Formula & Symmetry & Case & Functional & Result \\
\hline
orthorhombic InPd$_2$As & Pmn2$_1$, No. 31 & (100) surface, 5.3 Å thick & r2SCAN & electronic DOS in a window of about ±0.2 eV centered on the Fermi energy 0.409 states/eV per atom \\
PdNiGeSi & Pmn21 & (100) surface, 10.0 Å film & r2SCAN & electron work function 4.67 eV \\